compound	space group	system	theory	remark	result
diamond cubic Si	Fd-3m	Au on Si's site next to interstitial Mn, charge +1, spin 3/2, about C3v symmetry, nucleus: Si with 4 Si at 2.33 to 2.36 Å, 6.01 Å from the atom with the most spin, mean of 3 alike	PBEsol on HSE06 geometries	may be spin-contaminated; sensitive to the k-mesh	spin density integrated over the atom's Voronoi cell -0.011 electrons
tungsten mononitride (WN)	Pm-3m, cubic	He_i diffusion	r2SCAN+rVV10 + harmonic transition-state theory on rescaled r2SCAN geometries and vibrations	not checked against measurements; one saddle of the network is mostly a move of host atoms, with an assumed prefactor; a lower path may have been missed	common logarithm of the diffusion constant in m² s⁻¹ at 100 °C -77.7; common logarithm of the diffusion constant in m² s⁻¹ at 400 °C -45.6; common logarithm of the diffusion constant in m² s⁻¹ at 800 °C -30.6; Arrhenius activation energy E_a of diffusion at 400 °C 5.35 eV; log₁₀[D₀/(m² s⁻¹)] at 400 °C -5.5
reaction Al(C2H5)2(dmap)* → Al(C2H5)(dmap)* + C2H5* on Al/Cu-terminated θ-CuAl2(101)	-	dmap: 1-dimethylamino-2-propoxide	RPBE//rev-vdW-DF2	this method puts whole depositions too far uphill	reaction energy E_rxn, non-interacting separate adsorbates -0.60 eV
O interstitial near the SiO2/4H-SiC(1-100) interface	-	0.1 Å inside a-SiO2 from interface 2, Si coordination number 3 (q = +2) and 2 (q = -2)	r2SCAN	one site in one model; includes a wider rearrangement of the stack; the defect moves or rebonds away from this site; its depth differs with its charge; the same calculation in HSE06 missed its lab check	ε(+2/+1) − E_VBM, 4H-SiC 0.30 eV
gas-phase dissociative electron attachment e⁻ + GeMe3(NMe2) → GeMe2(NMe2) + CH3⁻	-	-	CCSD(T)//ωB97X-D3(BJ)	not checked against measurements	reaction threshold energy from thermochemistry at 0 K 3.28 eV
BaTiO3	P4mm	tetragonal perovskite structure, in shear on (011) along [100], other stresses relaxed	r2SCAN	in r2SCAN the structure is unstable, or nearly so, even before it's strained; on a k-mesh that may miss the band edges	calculated energy gap E_g at a shearing strain of 0% 2.22 eV; calculated energy gap E_g at a shearing strain of 1.4% 2.86 eV; calculated energy gap E_g at a shearing strain of 1.92% 2.88 eV; calculated energy gap E_g at a shearing strain of 2.4% 2.88 eV; calculated energy gap E_g at a shearing strain of 3.5% 2.90 eV; calculated energy gap E_g at a shearing strain of 7% 2.96 eV
GeSe2 with an amorphous structure	-	reaction Se-Se + H2S → Se-SH + H-Se of one molecule with one Se-Se bond, at one 2.35 Å bond picked as typical, with the attacked Se bonded to 1 Se and 1 Ge, and the leaving Se to 1 Se and 1 Ge at an angle of 94° to the bond, before the molecule comes	r2SCAN+rVV10	a learned potential made the glass	Bader charge on Se at the site of attack -0.22 e; Bader charge of the leaving selenium -0.22 e
reaction of surface-bound Mo(OH)Cl4 with one hydrogen adatom that leaves MoCl4 and H2O adsorbed on the Mo/N-terminated (001) face of beta-phase Mo2N	-	-	optB88-vdW//rev-vdW-DF2	this method puts whole depositions too far uphill	reaction energy E_rxn, non-interacting separate adsorbates 0.23 eV
gaseous AlH(NEtMe)	-	name: (ethylmethylamido)hydridoaluminium	binary-encounter-Bethe (BEB) theory on G0W0 levels//ωB97X-D3(BJ)	this method missed its lab check	total electron-impact ionization cross section at the peak 15.4 Å²
H transfer to the surface (SiHI2* → SiI2* + H*) on the Si-terminated Mo3Si(110) slab with a preadsorbed N layer of 14.8 atoms nm⁻²	-	simulation cell of 1.35 nm² in the surface plane	r2SCAN+rVV10//rev-vdW-DF2	the same calculation in rev-vdW-DF2 missed its lab check on clean surfaces' barriers; the surface itself rearranges; the layer rearranges into a lower form than its reference; the layer has a lower arrangement that the search missed; counts from the reactant's rearranged layer; the top may be too high, as its layer is in a higher form than the reactant's; may include a further rebuilding of the surface; the top lies below the separated reactants or products	activation energy from the adsorbed reactant 0.52 eV
Ru(0001) slab with H adatoms in threefold fcc sites at full monolayer coverage	-	F atom (bonded to C; one of 2 alike) of intact adsorbed CF2, areal coverage of 0.99 per square nanometer	r2SCAN on r2SCAN+rVV10 geometries	at best metastable, as a reacted form is lower; a bond of the surface opens	ground-state partial charge on F from Bader analysis -0.67 e; q_Bader(F) with the core hole (hole charge included) 0.02 e; adsorbate Bader electron gain in the core-hole state (overstates charge transfer) 0.62; range (max − min) of F 1s shifts over like atoms in the initial-state approximation 0.14 eV
glassy InGaZnO4	-	O atom (bonded to 1 In and 2 Ga; 3.58 Å from the defect) at an O vacancy holding one H (charge -1; as H on metal; the missing O was bonded to 1 In and 2 Ga; nearest metals Ga at 1.7 Å, Ga at 1.8 Å, In at 2.4 Å, Zn at 2.8 Å and Zn at 3.2 Å)	r2SCAN	such values missed their lab check; a learned potential made the glass; metals trap two of the electrons, and in HSE06 such forms are almost never as stable as charge +1	¹⁷O NMR quadrupolar coupling parameter C_Q 5.88 MHz; quadrupolar asymmetry 0.10
H-covered AlN(0001)-2×2 with N adatoms	-	reaction GeH4(g) + H* → GeH3* + H2(g) (exchange with a surface group; the molecule's H atom bonds to the surface group's H atom, and the rest of the molecule stays on the surface) at a surface N adatom, 1.00 nm² cell	rev-vdW-DF2//r2SCAN+rVV10	not checked against measurements; the product isn't quite the equation's	reverse reaction barrier relative to the adsorbed product state 0.31 eV
amorphous oxide with a metal composition of In:Ga:Zn = 2:3:1	-	O atom (bonded to 3 Ga; 3.57 Å from the defect) at an O vacancy (charge 0; the missing O was bonded to 2 In and 2 Ga; nearest metals In at 1.9 Å, Ga at 1.9 Å, Ga at 2.4 Å, In at 2.4 Å and In at 3.6 Å)	HSE06 on r2SCAN geometries	such values missed their lab check; a learned potential made the glass	¹⁷O NMR quadrupolar coupling parameter C_Q 4.58 MHz
gold (Au)	Fm-3m, cubic	Co_Au	optB86b-vdW on r2SCAN geometries	not checked against measurements	dissolution energy of Co, referenced to bulk Co 0.89 eV
beta-gallium(III) oxide	C2/m, monoclinic	S_O–V_O complex, at O sites with 3 Ga neighbors (average 1.91 Å) and 3 Ga neighbors (average 1.91 Å), spin moment 1 μB in the +1 charge state and 0 μB in the 0 charge state, with the 0 charge state in a metastable structure	HSE06	one charge is never the lowest (negative U); the host also self-traps holes; such values missed their lab check	luminescence band width at 0 K for capture of a hole by the defect with charge 0 0.50 eV
the reaction HiPr-amd* → iPr-amd* + H* on Ni/Si-terminated NiSi(010) (axes b < a < c)	-	HiPr-amd: N,N'-diisopropylacetamidine, iPr-amd: N,N'-diisopropylacetamidinate	r2SCAN+rVV10//rev-vdW-DF2	the same calculation in rev-vdW-DF2 missed its lab check	activation energy from the adsorbed reactant 1.11 eV; TS energy vs. gas-phase reactant -1.59 eV
amorphous gallium-zinc oxide (2:1 Ga:Zn)	-	O atom (bonded to 2 Ga and 1 Zn; 3.77 Å from the defect) at an O vacancy holding one H (charge -1; as H on metal; the missing O was bonded to 2 Ga and 1 Zn; nearest metals Ga at 1.6 Å, Zn at 1.8 Å, Ga at 3.1 Å, Zn at 3.4 Å and Ga at 3.5 Å)	r2SCAN	such values missed their lab check; a learned potential made the glass; metals trap two of the electrons	¹⁷O NMR quadrupolar coupling parameter C_Q 5.35 MHz; quadrupolar asymmetry 0.60
cleavage of the Cd–S bond by HCl in water for the Cd(OH)(H2O)2-SH cluster model of CdS	-	pathway with the new ligand coordinating to the metal first, 3 additional explicit waters, preformed etchant complex at 1 mol/L	ωB97M-V/SMD//B3LYP-D4	this method missed its lab check; the metal has fewer neighbors than in many solids, so may react far more easily than its film; the metal may hold too few waters; ωB97M-V's barriers on metals are below measured ones	gas-phase electronic contribution to ΔG‡ at 25 °C 125.2 kJ mol⁻¹; ΔΔG‡_solv (continuum model, 25 °C) -64.3 kJ mol⁻¹; ΔZPVE term in ΔG‡ (25 °C) -3.7 kJ mol⁻¹; thermal enthalpy contribution to the Gibbs free energy of activation at 25 °C -0.7 kJ mol⁻¹; activation entropy term −TΔS‡ at 25 °C 1.7 kJ mol⁻¹
reaction 7 [Al(CH3)2Cl]2(g) + ZrF4(g) → ZrAl3(s) + 7 Al(CH3)Cl2(g) + 4 AlF(g) + 21 CH3(g)	-	-	rev-vdW-DF2	this method missed its lab check, putting depositions too far uphill	ΔE_el for the reaction 52.50 eV; reaction free energy at 200 °C with each gas at 1 bar 33.06 eV; reaction free energy at 300 °C with each gas at 1 bar 29.53 eV; reaction free energy at 400 °C with each gas at 1 bar 26.04 eV
Zn/Si co-substituted wurtzite GaN with cation-site fractions of 8.33% Zn and 8.33% Si	-	(0001) film under -2% biaxial strain, one quasirandom Ga40Zn4Si4N48 supercell, lowest of the unconstrained polarization-reversal paths found, 48 f.u. reversed	r2SCAN+rVV10	not checked against measurements	transition-state energy for polarization switching, relative to the initial polar state 118.0 meV per formula unit
amorphous indium-zinc oxide (1:5 In:Zn)	-	Zn atom (bonded to 4 O; 2.63 Å from the defect) at an O vacancy with one H 3.5 Å away (charge -1; as H on metal; the missing O was bonded to 1 In and 3 Zn; the metals nearest to the vacant site are In at 1.6 Å, Zn at 1.9 Å, Zn at 2.6 Å, Zn at 2.6 Å and Zn at 3.0 Å)	r2SCAN	not checked against measurements; a learned potential made the glass; metals trap two of the electrons, and in HSE06 such forms are almost never as stable as charge +1; includes a lasting rearrangement of the glass; without the cell's charged background, about 0.2 eV higher per unit of positive charge; with the core hole its sign may differ	Zn 1s XPS binding energy shift (initial-state approximation) referenced to the mean of all Zn sites in the defect-free film 0.34 eV; initial-state ΔBE(Zn 1s) vs. the same atom without the defect 0.40 eV
first transition state in the aqueous cleavage of the Si-N bond of Si(NH2)2-NH in the ring Si(NH2)2NH(SiH2NH)3 (a cluster model of silicon nitride) by F⁻	-	3 further explicit waters, etchant at 1 mol/L, associative path; at this point: Si-F forms	ωB97M-V/SMD//B3LYP-D4	-	WBI(Si–N_leaving) 0.76; IAO-derived charge of the silicon center 1.73 e; leaving-nitrogen IAO charge -1.18 e; WBI of the forming Si–F bond 0.18
adsorbate-free Mo(110)	-	band of the C-H stretch of CH3 bonded to C (the higher in wavenumber of 2 such; 2 modes per cell) at the reacting site after the step SiH3(NiPr2) → SiH3* + NiPr2*, lateral cell size 1.1 nm²	r2SCAN+rVV10	the product may have lower forms	mean length of the bonds involved in the stretch 1.094 Å; bond-projected interatomic force constant in Cartesian coordinates 29.8 eV/Å²
fluorinated rutile TiO2(110), with 5.2 terminal F and 5.2 bridging F per nm²	-	band of the Ti-F stretch of F bonded to Ti (one mode per cell), 1.1 nm² cell	r2SCAN+rVV10	such values missed their lab check in r2SCAN+rVV10; one of several forms of this termination	harmonic vibrational frequency 771 cm⁻¹
baddeleyite-type hafnia	-	Lu_Hf, q = +1, S = 1, approximate C1 symmetry	DD-PBE0 on HSE06 geometries	a lower, rearranged state exists	summed spin population Σρ(Hf) -0.07 electrons; summed spin population Σρ(Lu) 0.00 electrons; summed spin population Σρ(O) 2.07 electrons
H-terminated Si0.5Ge0.5(100)-(2×1) with one H per dimer atom	-	etch step (*Ge)(*Si)(*SiH)Ge(OH) + H2O(g) + H2O(g) → (*Ge)(*SiH)Ge(OH)2 + *SiH + H2O(g) (H2O breaking the Ge-Si back bond, with a second H2O as the proton's relay), initial d(Ge–O) = 1.81 Å, d(Ge–Si) = 2.40 and 2.48 Å, d(Ge–Ge) = 2.45 Å at the reacting Ge, cleaved bond 2.40 Å, cell area 1.22 nm²	HSE06-D3(BJ)//r2SCAN+rVV10	its k-points omit Γ, so the gap may be too wide; one random arrangement of the alloy	position of the slab's lowest empty electronic level after the step and loss of any gaseous product (vacuum level set to zero) -3.25 eV
amorphous indium-zinc oxide (5:1 In:Zn)	-	O atom (bonded to 3 In and 1 Zn at 2.04 to 2.20 Å), defect-free, melt-quenched sample 5	r2SCAN	such values missed their lab check; a learned potential made the glass	¹⁷O NMR quadrupolar coupling parameter C_Q 1.74 MHz; quadrupolar asymmetry 0.10
(101) surface of α-cristobalite SiO2 with a single-silanol density of 4.9 nm⁻²	-	C atom (in C2H6O3P; bonded to 3 H and O; one of 2 alike) of the adsorbed product of the step O-H* + PO(OMe)3 → O-PO(OMe)2* + MeOH, areal coverage of 0.61 per square nanometer	HSE06 ΔSCF on r2SCAN+rVV10 geometries	its lab check passed, but had no case like this; the product may have lower forms	C 1s binding energy (referenced to the vacuum level of the adsorbate-free surface, calibrated to one measured line) 292.59 eV
bare α-Al2O3(0001)	-	reaction Al* + 3 CH3SH(g) → Al vacancy holding 3 H + Al(SCH3)3(g) at a top Al atom (originally bonded to 3 O), 1.37 nm² cell	RPBE//r2SCAN+rVV10	r2SCAN+rVV10 missed its lab check on which materials etch	overall reaction energy per atom removed 0.37 eV
Os2Al3	I4/mmm, tetragonal	-	r2SCAN	-	bulk DOS at the Fermi level 0.296 states/(eV atom)
reactant adduct in the vapor-phase protolysis step InF3 + CH3SH → In(CH3S)F2 + HF	-	in the singlet electronic state	ωB97X-D3(BJ)	-	In–F separation for the bond that undergoes scission in the reaction 1.96 Å; MBO(In–F) for the bond broken during the reaction 0.80; H–S separation for the bond that undergoes scission in the reaction 1.34 Å; MBO(H–S) for the bond broken during the reaction 0.94; distance between the In and S atoms that become bonded in the reaction 2.58 Å; Mayer bond order of the In–S bond formed in the reaction 0.49